Simulation summary

cubic Cu (space group Fm3̄m), cleavage along a (111) plane doped with Sn at Cu sites, 9.04 Sn atoms/nm² (1 per 2 primitive surface cells), charge-neutral supercell, cleaved between atomic layers 2.06 Å apart; r2SCAN+rVV10 on r2SCAN geometries (remark: not checked against measurements; the guests by themselves already part the crystal); change in work of separation per Sn solute atom vs. the undoped crystal, without surface relaxation -1.32 eV; critical stress σc for rigid cleavage, estimated at the r²SCAN peak-stress opening 10.3 GPa; peak traction change Δσ_max/σ_max,0 relative to the pure crystal (estimated at the r²SCAN peak opening) -57.4 %
α-cristobalite SiO2(101) with 4.9 single silanols per nm², reaction O-H* + Al(OiPr)3 → O-Al(OiPr)2* + iPrOH (first ligand exchange), 1.63 nm² cell; r2SCAN+rVV10; TS bond length of the new H-O bond 1.22 Å; TS bond length of the new Al-O bond 1.85 Å; saddle-point distance R(O···H) of the bond broken in the reaction 1.19 Å; saddle-point distance R(Al···O) of the bond broken in the reaction 1.79 Å; imaginary wavenumber of the transition state (lower limit) 416 cm^-1
Ge-doped BP (F-43m, 3.12% of B sites substituted, 1.3×10²¹ cm⁻³), non-SOC calculation, ordered array of neutral impurities, host at its undoped r2SCAN lattice constants; HSE06 on r2SCAN geometries (remark: not checked against measurements); Fermi level position with respect to the conduction band edge (EF − Ec) 0.277 eV
reaction 7/3 Al(C2H5)3(g) + RuCl4(g) → RuAl(s) + 4/3 AlCl3(g) + 7 C2H4(g) + 7/2 H2(g); ωB97M-V with measured sublimation enthalpies and rev-vdW-DF2's formation energy of the solid (remark: this method missed its lab check); reaction enthalpy ΔH at T = 298 K -2.53 eV
SiCN etching by aqueous OH⁻ plus N(CH₃)₄⁺ (cluster Si(CH₃)₃-NHSiH₃, Si-N bond broken), associative mechanism, 3 additional explicit waters, preformed etchant complex at 1 mol/L; ωB97M-V/SMD//B3LYP-D4 (remark: this method missed its lab check; the change with temperature is unreliable; ωB97M-V's Si-N barriers are far below those from measured etch rates); Δ‡G at 80 °C (greatest increase from the reactants or any preceding local minimum) 99.8 kJ mol⁻¹; log10 k (Eyring, per bond, k in s⁻¹, 80 °C, 1 M preassociated etchant) -1.9
amorphous In-Ga-Zn-O (In:Ga:Zn = 1:4:1), Zn atom (bonded to 4 O at 1.91 to 2.33 Å), defect-free, melt-quenched sample 3; LAK on r2SCAN geometries (remark: such values missed their lab check; a learned potential made the glass); ⁶⁷Zn NMR quadrupolar coupling parameter C_Q -42.7 MHz
beta-Ga2O3 (space group C2/m), Re on Ga's site, charge +1, spin 3/2, on the Ga site with 6 O at a mean 2.00 Å, about Cs symmetry, nucleus: Ga with 4 O at 1.82 to 1.85 Å, 3.39 Å from the atom with the most spin, mean of 2 alike; r2SCAN on HSE06 geometries; ⁶⁹Ga nuclear quadrupole coupling eQV_zz/h -20.4 MHz; site spin magnetisation (Voronoi-cell integration) 0.006 electrons
β-Si3N4 (space group P63/m), Pb on Si's site, charge -1, spin 1/2, about Cs symmetry, nucleus: Si with 4 N at 1.66 to 1.76 Å, 3.22 Å from the atom with the most spin, mean of 2 alike; PBEsol on HSE06 geometries (remark: this charge is never the stable one); site spin magnetisation (Voronoi-cell integration) 0.008 electrons
bixbyite In₂O₃ (space group Ia3̄), substitutional Mo on the In site neighboring substitutional Mg on the In site (MoIn–MgIn), charge +1, spin 1/2, on the In site with 6 O at a mean 2.18 Å and the In site with 6 O at a mean 2.19 Å, about C1 symmetry, nucleus: In with 6 O at 2.11 to 2.43 Å, 3.41 Å from the atom with the most spin; PBEsol on HSE06 geometries; ¹¹⁵In nuclear quadrupole coupling constant 118 MHz; site spin magnetisation (Voronoi-cell integration) 0.003 electrons
zinc-blende InP (space group F-43m), Ir on In's site, in its lowest form at each charge; DFT (r2SCAN) (remark: the spin is unsure); V_rel (q = 0) -16.2 Å3; minimum dE_f/dε over defect orientations for biaxial tensile strain in the (001) plane, charge state 0 -3 meV/%; maximum dE_f/dε over defect orientations for biaxial tensile strain in the (001) plane, charge state 0 95 meV/%; rate of change of the formation energy with uniaxial-stress tensile strain along [110], q = 0, lowest value over orientations -1 meV/%; strain derivative of the defect formation energy for uniaxial stress along [110] (tensile strain positive), charge state 0, maximum over defect orientations 47 meV/%
the aqueous cleavage of the Si-Ge bond of Si(GeH3)(OH)2-GeH3 (a cluster model of SiGe) by HF, 4 further explicit waters, etchant at 1 mol/L, associative path; LC-ωPBE-D3(BJ)/SMD//B3LYP-D4 (remark: this method missed its lab check; ωB97M-V's barriers for Ge and SiGe are far above those from measured etch rates); Δ‡G at 25 °C (greatest increase from the reactants or any preceding local minimum) 69.1 kJ mol⁻¹; lg(k/s⁻¹) per bond from Eyring theory at 25 °C and c(etchant) = 1 mol/L 0.7
monoclinic ZrO2 (space group P21/c), Al on Zr's site next to Ge on Zr's site, charge 0, spin 1/2, about C1 symmetry; r2SCAN on HSE06 geometries (remark: a lower, rearranged state exists); total spin-up minus spin-down population of the Al atoms -0.01 electrons; total spin-up minus spin-down population of the Ge atoms -0.01 electrons; total spin-up minus spin-down population of the O atoms 1.03 electrons; total spin-up minus spin-down population of the Zr atoms -0.01 electrons
hcp Ru (112̄2)[11̄00] symmetrical tilt grain boundary containing Sn, substitutional (Ru replaced), solute loading 4.23 atoms per nm²; DFT (r2SCAN); d_min(Sn-Ru) 2.65 Å; QTAIM (Bader) atomic charge of the Sn solute 0.64 e; expansion normal to the boundary relative to the clean boundary 0.13 Å
rhombohedral ZnInGaO₄ (space group R3m), substitutional Sn on the Zn site (SnZn), ordered structure, +2 charge state; r2SCAN + T-matrix (remark: not checked against measurements; the defect's scattering is probably a little low; a charged defect's resonance can depend on the cell's size; the real, disordered material conducts heat much less well); lowest-lying phonon scattering resonance frequency, phase-shift derived, sharp or broad 5.0 THz
N vacancy near the interface of SiO2 on Si3N4 (model 2), distance to interface 2 = 2.2 Å, in a-Si₃N₄, Si coordination number 3; DFT (r2SCAN) (remark: one site in one model; the glass itself may hold the carrier; not converged with the cell's size; the same calculation in HSE06 missed its lab check); E(+3/+1) − EV, with EV of amorphous Si₃N₄ 0.80 eV
tetragonal Al₃Hf (space group I4/mmm), Al vacancy neighboring an interstitial N atom (V_Al–Nᵢ), vacancy on the 4d Al site, in a hole beside the vacant site, D022 structure; DFT (r2SCAN); Ω_rel (supercell size: 256 sites) 4.4 Å3; d_min(defect–Al) 1.97 Å; d(N–vac) 2.40 Å; net atomic charge of the N defect atom from Bader analysis -2.38 e
amorphous In-Ga-Zn-O (In:Ga:Zn = 1:2:1), O atom (neighbours Ga at 1.86 Å (which has 3 O), Ga at 1.99 Å (6 O), In at 2.11 Å (6 O), In at 2.57 Å (5 O); 2.87 Å from the defect) at an O vacancy with one H 2.0 Å away (charge 0; as H on metal; the missing O was bonded to 2 Ga and 1 Zn; the metals nearest to the vacant site are Ga at 1.6 Å, Zn at 2.1 Å, Ga at 2.3 Å, Ga at 3.1 Å and Zn at 3.1 Å); LAK on r2SCAN geometries (remark: a learned potential made the glass; this form is never the stable one in HSE06); local s spin magnetization inside the PAW sphere 0.005 electrons; l = 1 projected spin population in the atom's PAW augmentation sphere 0.060 electrons
V_O–H pair near the amorphous Al₂O₃/β-Ga₂O₃(2̄01) heterointerface, a-Al₂O₃ side of interface 1, d = 1.4 Å; hybrid DFT (HSE06) (remark: one site in one model; the passivant doesn't stay bonded at the defect; its depth differs with its charge; this method missed its lab check); charge transition level (CTL) +3/+1 with the β-Ga₂O₃ VBM set to zero 3.20 eV
amorphous In-Zn mixed oxide with a molar In-to-Zn ratio of 1:2, Zn atom (bonded to 4 O; 3.57 Å from the defect) at an O vacancy holding one H (charge +1; as H on metal; the missing O was bonded to 1 In and 3 Zn; nearest metals Zn at 1.7 Å, In at 1.9 Å, Zn at 2.2 Å, Zn at 2.7 Å and In at 3.3 Å); DFT (r2SCAN) (remark: not checked against measurements; a learned potential made the glass; without the cell's charged background, about 0.2 eV higher per unit of positive charge; with the core hole its sign may differ); initial-state contribution to the Zn 1s binding energy shift from the average over Zn atoms in the defect-free film 0.20 eV; initial-state Zn 1s core-level binding energy shift relative to the same atom in the defect-free structure 0.20 eV
sapphire (Al₂O₃), substitutional Zr on the Al site neighboring substitutional Ga on the Al site (ZrAl–GaAl), charge 0, spin 1/2, about C1 symmetry, nucleus: O with 3 Al at 1.82 to 1.94 Å and 1 Zr at 2.09 Å, 2.09 Å from the atom with the most spin; DD-PBE0 on HSE06 geometries (remark: this charge is never the stable one); ¹⁷O hyperfine coupling (Axx + Ayy + Azz)/3 -0.11 MHz; axial component of the ¹⁷O hyperfine tensor, (A∥ − A_iso)/2 -5.15 MHz; ¹⁷O quadrupole coupling constant -2.72 MHz; site spin magnetisation (Voronoi-cell integration) 0.061 electrons
a shorted capacitor of tetragonal (P4mm) PbTiO3 (001) between Pt(001) electrodes, 17 cation planes thick, ending in TiO2, fcc Pt strained to fit the film, abrupt single-domain model, with Al in place of all the outermost cations at its top interface, polarized toward the top interface, planes counted from the interface that the polarization points away from; r2SCAN+rVV10 (remark: not checked against measurements); cation–anion polar displacement along the film normal in cation plane 7 0.29 Å; cation–anion polar displacement along the film normal in cation plane 8 0.38 Å; cation–anion polar displacement along the film normal in cation plane 9 0.29 Å; cation–anion polar displacement along the film normal in cation plane 10 0.38 Å; cation–anion polar displacement along the film normal in cation plane 11 0.29 Å; cation–anion polar displacement along the film normal in cation plane 12 0.38 Å
atomic oxygen adsorbed on the Rh(211) surface with 1.7 preadsorbed acetylacetonate ligands per nm², 1.78 nm² cell, acac: acetylacetonate; RPBE//rev-vdW-DF2 (remark: the same calculation in rev-vdW-DF2 missed its lab check on clean surfaces); formation energy relative to H₂O(g) and H₂(g) 0.36 eV
amorphous Ga-Zn mixed oxide with a molar Ga-to-Zn ratio of 1:1, O atom (bonded to 2 Ga and 1 Zn; 2.01 Å from the defect) at an O vacancy (charge +2; the missing O was bonded to 1 Ga and 2 Zn; nearest metals Zn at 2.5 Å, Zn at 2.5 Å, Ga at 2.8 Å, Ga at 3.1 Å and Ga at 3.4 Å); HSE06 on r2SCAN geometries (remark: such values missed their lab check; a learned potential made the glass; includes a lasting rearrangement of the glass); electric quadrupole coupling constant C_Q of the O-17 nucleus 4.92 MHz
CpH adsorbed on Al-terminated D023-ZrAl3(110); r2SCAN+rVV10//rev-vdW-DF2 (remark: the same calculation in rev-vdW-DF2 missed its lab check on binding energies); Gibbs adsorption energy within the harmonic approximation at 200 °C and 10 Pa 0.10 eV; Gibbs adsorption energy within the harmonic approximation at 300 °C and 10 Pa 0.37 eV; Gibbs adsorption energy within the harmonic approximation at 400 °C and 10 Pa 0.63 eV
hydrolytic Hf–N bond cleavage with H₃O⁺ in acidic aqueous solution (oxidised hafnium nitride surface modelled as a HfF₃-NHHf(OH)₃ cluster), with 3 extra water molecules treated explicitly, 1 mol L⁻¹ etchant, via hydrolysis; ωB97M-V/SMD//B3LYP-D4 (remark: this method missed its lab check; includes the metal's uptake of water; the metal may hold too few waters; forms with a further bridge, which can be much lower, were left out); relative electronic energy of the pre-reactive complex (separated reactants set to zero) -302.9 kJ mol⁻¹; ΔE_elec(TS, Hf–N cleavage) vs. separated reactants -224.6 kJ mol⁻¹; product complex (PC) electronic energy relative to infinitely separated reactants -338.5 kJ mol⁻¹
an O vacancy in amorphous In-Mg oxide (In:Mg = 5:1), 20 sampled sites that can trap electrons, Fermi level at the conduction band minimum; DD-PBE0 (remark: a learned potential made the glass; not checked against measurements); percentage of sites favoring the +2 charge state energetically 70 %; percentage of sites favoring the 0 charge state energetically 30 %
diamond cubic Si, Br on a lattice site (BrSi), q = +2, S = 1/2, n_def = 1 × 10²⁰ cm⁻³, no scattering by free electrons or holes; PBEsol (partly with r2SCAN force constants) + T-matrix and Boltzmann transport (remark: the same calculation in r2SCAN missed its lab check on dopants that give free carriers; leaves out scattering by the defect's spin or reorientation; from a small supercell, whose images affect the defect strongly); phonon heat conductivity at a temperature of 200 K 74.0 W/(m K); phonon heat conductivity at a temperature of 400 K 42.3 W/(m K); phonon heat conductivity at a temperature of 600 K 30.4 W/(m K)
amorphous In-Ga mixed oxide with a molar In-to-Ga ratio of 1:1, O atom (of a hydroxyl; neighbours Ga at 2.03 Å (which has 5 O), Ga at 2.10 Å (5 O), In at 2.31 Å (6 O); H at 0.971 Å; 0.97 Å from the defect) at interstitial H (charge +1; as a hydroxyl; nearest metals Ga at 2.5 Å, In at 2.6 Å, Ga at 2.6 Å, Ga at 2.7 Å and In at 2.8 Å), broadening width 1 eV, energies corrected to reproduce the experimental peak in ZnO; LAK with a full core hole on r2SCAN geometries (remark: such values missed their lab check; a learned potential made the glass; includes a lasting rearrangement of the glass); E_onset (O K-edge, σ = 0.25 Mb) 533.64 eV; intensity-weighted mean energy of the O K-edge absorption (528–548 eV) 539.72 eV; X-ray absorption peak energy Ep (O K edge, 1st of 3 peaks) 536.1 eV; O K-edge XAS peak position (peak 2 of 3) 538.9 eV; E_peak (O K-edge absorption, peak 3 of 3) 542.8 eV
3C-SiC (space group F4̄3m), Si vacancy neighboring substitutional Se on the Si site (VSi–SeSi), in the most stable geometry along its diffusion pathway; DD-r2SCAN (remark: not checked against measurements); Ω_rel for q = +1 with EF at the valence-band maximum -5.4 Å3; relaxation volume in charge state +1 with the Fermi level at the conduction band minimum -5.7 Å3
protolytic cleavage of a ligand from RhF₆ by HN(CH₃)₂ yielding Rh(N(CH₃)₂)F₅ and HF in the gas phase; ωB97X-D3(BJ) (remark: spin-contaminated); ΔS‡(298 K, 1 bar) relative to separated reactants on the doublet surface -127.1 J/(mol K); zero-point vibrational energy contribution to the enthalpy of activation from separated reactants along the doublet path -9.4 kJ mol⁻¹
Si₃H₈* dissociation to SiH₃SiH₂SiH₂* and H* on the Co/Si-terminated CoSi(100) surface at a preadsorbed CO coverage of 3.4 nm⁻², 1.17 nm² of surface per periodic cell; rev-vdW-DF2 (remark: not checked against measurements; it may split as it lands; an adsorbate has partly split); reaction energy E_rxn, non-interacting separate adsorbates -0.71 eV
HCO adsorbed on Mo(321) already carrying 9.0 CO adsorbates per square nanometre, 1.11 nm² of surface per periodic cell; rev-vdW-DF2 (remark: the layer rearranges into a higher form than its reference, and a lower one may exist; the layer has a lower arrangement that the search missed; the search may have missed a lower arrangement of the layer); Bader net charge Q_ads -0.94 e; work function shift upon adsorption -0.01 eV; harmonic ν_max of the adsorbate 2951 cm^-1